Formula, System, Method, Remark, Result
"Al2O3 (amorphous, 7.2 surface OH per nm²)", "Ru atom (in a molecule with no bond to the surface; bonded to 10 C) of intact adsorbed (2,4-dimethylpentadienyl)(ethylcyclopentadienyl)ruthenium, coverage 0.90 per nm²", PBEsol ΔSCF on r2SCAN+rVV10 geometries, "not checked against measurements; one small patch, and a learned potential made the glass; the surface is metastable, as it has a lower form; less sure for a transition metal in a compound", core-level Ru 3d5/2 binding-energy shift (relative to Ru bonded to 10 C in gaseous Ru(EtCp)(dmpd)) -0.27 eV
pristine InP(110), "Ru atom (bonded to 4 O) of intact adsorbed RuO4, coverage 0.68 per nm²", PBEsol ΔSCF on r2SCAN+rVV10 geometries, "not checked against measurements; partly dissociated, with a bond stretched by over 18%; at best metastable, as a reacted form is lower; less sure, as electrons probably drifted into a level that the hole pulls down; less sure for a transition metal in a compound", XPS chemical shift of Ru 3d5/2 vs. Ru bonded to 4 O in RuO4(g) -8.39 eV